Computed values

Crystal  Symmetry  System  Functional  Remark  Result
monoclinic HfO2  P21/c  Si on Hf's site next to interstitial H, charge 0, spin 1/2, about C1 symmetry, nucleus: H with 1 O at 1.00 Å, part of the defect, 1.9 Å from the atom with the most spin  HSE06 hybrid DFT  this charge is never the stable one  A_iso(¹H) -0.75 MHz; electron–nuclear dipolar coupling A_dip of ¹H (A∥ = A_iso + 2A_dip) 37.8 MHz; atomic spin population (Voronoi partitioning) 0.231 electrons; local s-channel spin population (PAW-sphere projection) 0.003 electrons; net p-electron spin within the atom's projector augmented-wave sphere 0.022 electrons
GaN  -  defect pair of a hydrogen interstitial defect and a vacancy on the gallium sublattice, charge -1, spin 1/2, about C1 symmetry, nucleus: H with 1 N at 1.03 Å, part of the defect, 2.76 Å from the atom with the most spin  PBEsol on HSE06 geometries  -  A_iso(¹H) -0.08 MHz; electron–nuclear dipolar coupling A_dip of ¹H (A∥ = A_iso + 2A_dip) 2.27 MHz; atomic spin population (Voronoi partitioning) 0.004 electrons
bixbyite In2O3  -  defect pair of interstitial oxygen and a hydrogen interstitial defect, charge 0, spin 1/2, about C1 symmetry, nucleus: H with 1 O at 0.98 Å, part of the defect, 3.44 Å from the atom with the most spin  HSE06 hybrid DFT  this charge is never the stable one  A_iso(¹H) 0.72 MHz; electron–nuclear dipolar coupling A_dip of ¹H (A∥ = A_iso + 2A_dip) 1.75 MHz; atomic spin population (Voronoi partitioning) 0.001 electrons
α-quartz SiO2  #154  defect pair of a hydrogen interstitial defect and a hydrogen interstitial defect, charge -1, spin 1/2, about C2 symmetry, nucleus: H with 1 H at 1.39 Å and 1 Si at 1.63 Å, part of the defect and with the most spin, mean of 2 alike  DD-PBE0 on HSE06 geometries  this charge is never the stable one  A_iso(¹H) 681 MHz; electron–nuclear dipolar coupling A_dip of ¹H (A∥ = A_iso + 2A_dip) 7.23 MHz; atomic spin population (Voronoi partitioning) 0.408 electrons
HfZrO4  #7  defect pair of a hydrogen interstitial defect and a vacancy on the oxygen sublattice, polar orthorhombic phase, Hf and Zr in alternate (001) planes, charge -2, spin 1/2, on the O site with 1 Hf and 2 Zr at a mean 2.11 Å, about C1 symmetry, nucleus: H with 2 Zr at 1.99 to 2.10 Å and 1 Hf at 2.02 Å, part of the defect, 1.99 Å from the atom with the most spin  HSE06 hybrid DFT  -  A_iso(¹H) -23.8 MHz; electron–nuclear dipolar coupling A_dip of ¹H (A∥ = A_iso + 2A_dip) 8.69 MHz; atomic spin population (Voronoi partitioning) 0.119 electrons; local s-channel spin population (PAW-sphere projection) -0.006 electrons; net p-electron spin within the atom's projector augmented-wave sphere 0.003 electrons
3C-SiC  #216  defect pair of a hydrogen interstitial defect and a vacancy on the carbon sublattice, 3C polytype, charge 0, spin 1/2, about C2v symmetry, nucleus: H with 2 Si at 1.63 to 1.66 Å, part of the defect, 1.63 Å from the atom with the most spin  DD-PBE0 on HSE06 geometries  -  A_iso(¹H) -62.6 MHz; electron–nuclear dipolar coupling A_dip of ¹H (A∥ = A_iso + 2A_dip) 22.2 MHz; atomic spin population (Voronoi partitioning) 0.155 electrons
sinoite (Si2N2O)  -  defect pair of a hydrogen interstitial defect and a vacancy on the silicon sublattice, charge -2, spin 1/2, about C1 symmetry, nucleus: H with 1 O at 1.01 Å, part of the defect, 2.55 Å from the atom with the most spin  r2SCAN on HSE06 geometries  -  A_iso(¹H) 0.10 MHz; electron–nuclear dipolar coupling A_dip of ¹H (A∥ = A_iso + 2A_dip) 3.41 MHz; atomic spin population (Voronoi partitioning) 0.001 electrons
β-Si3N4  -  defect pair of a hydrogen interstitial defect and a vacancy on the nitrogen sublattice, charge -1, spin 1/2, on the N site with 3 Si at a mean 1.74 Å, about C1 symmetry, nucleus: H with 2 Si at 1.58 to 1.71 Å, part of the defect, 1.58 Å from the atom with the most spin  HSE06 hybrid DFT  this charge is never the stable one  A_iso(¹H) 21.4 MHz; electron–nuclear dipolar coupling A_dip of ¹H (A∥ = A_iso + 2A_dip) -7.05 MHz; atomic spin population (Voronoi partitioning) 0.085 electrons; local s-channel spin population (PAW-sphere projection) 0.006 electrons; net p-electron spin within the atom's projector augmented-wave sphere 0.004 electrons
h-BN  P63/mmc  interstitial H, at the measured lattice, charge 0, spin 1/2, about C3v symmetry, nucleus: H with 1 B at 1.37 Å, part of the defect and with the most spin  HSE06 hybrid DFT  this charge is never the stable one  A_iso(¹H) 966 MHz; electron–nuclear dipolar coupling A_dip of ¹H (A∥ = A_iso + 2A_dip) 7.40 MHz; atomic spin population (Voronoi partitioning) 0.437 electrons; local s-channel spin population (PAW-sphere projection) 0.253 electrons; net p-electron spin within the atom's projector augmented-wave sphere 0.002 electrons
A-La2O3  -  defect pair of a hydrogen interstitial defect and a vacancy on the oxygen sublattice, charge -2, spin 3/2, on the O site with 4 La at a mean 2.39 Å, about C3v symmetry, nucleus: H with 4 La at 2.33 to 2.44 Å, part of the defect, 3.63 Å from the atom with the most spin  DD-PBE0 on HSE06 geometries  the ground state is unsure  A_iso(¹H) -6.11 MHz; electron–nuclear dipolar coupling A_dip of ¹H (A∥ = A_iso + 2A_dip) 1.85 MHz; atomic spin population (Voronoi partitioning) 0.319 electrons
α-Al2O3  R-3c  C on Al's site next to interstitial H, charge -1, spin 1/2, about C1 symmetry, nucleus: H with 1 C at 1.05 Å, part of the defect, 1.05 Å from the atom with the most spin  r2SCAN on HSE06 geometries  this charge is never the stable one  A_iso(¹H) -29.4 MHz; electron–nuclear dipolar coupling A_dip of ¹H (A∥ = A_iso + 2A_dip) 21.1 MHz; atomic spin population (Voronoi partitioning) 0.022 electrons
cubic diamond (C)  -  defect pair of a hydrogen interstitial defect and a vacancy, charge -2, spin 1/2, about Cs symmetry, nucleus: H with 1 C at 1.10 Å, part of the defect, 1.96 Å from the atom with the most spin  DD-PBE0 on HSE06 geometries  -  A_iso(¹H) 0.35 MHz; electron–nuclear dipolar coupling A_dip of ¹H (A∥ = A_iso + 2A_dip) -7.17 MHz; atomic spin population (Voronoi partitioning) 0.045 electrons
InGaZnO4  #10  defect pair of a hydrogen interstitial defect and a vacancy on the indium sublattice, Ga and Zn ordered in rows, charge -1, spin 1/2, on the In site with 6 O at a mean 2.19 Å, about Cs symmetry, nucleus: H with 1 O at 0.97 Å, part of the defect, 3.57 Å from the atom with the most spin  r2SCAN on HSE06 geometries  -  A_iso(¹H) 0.05 MHz; electron–nuclear dipolar coupling A_dip of ¹H (A∥ = A_iso + 2A_dip) 1.47 MHz; atomic spin population (Voronoi partitioning) -0.001 electrons
GaAs  -  defect pair of a hydrogen interstitial defect and a vacancy on the arsenic sublattice, charge +1, spin 1/2, about Cs symmetry, nucleus: H with 1 Ga at 1.60 Å, part of the defect, 2.79 Å from the atom with the most spin  PBEsol on HSE06 geometries  this charge is never the stable one  A_iso(¹H) 26.8 MHz; electron–nuclear dipolar coupling A_dip of ¹H (A∥ = A_iso + 2A_dip) 4.33 MHz; atomic spin population (Voronoi partitioning) 0.089 electrons
antiferrodistortive SrTiO3  -  defect pair of a hydrogen interstitial defect and a vacancy on the strontium sublattice, charge 0, spin 1/2, about C1 symmetry, nucleus: H with 1 O at 0.97 Å, part of the defect, 3.6 Å from the atom with the most spin  HSE06 hybrid DFT  this charge is never the stable one; some of the distortion may be the host's own  A_iso(¹H) 0.00 MHz; electron–nuclear dipolar coupling A_dip of ¹H (A∥ = A_iso + 2A_dip) 1.48 MHz; atomic spin population (Voronoi partitioning) 0.000 electrons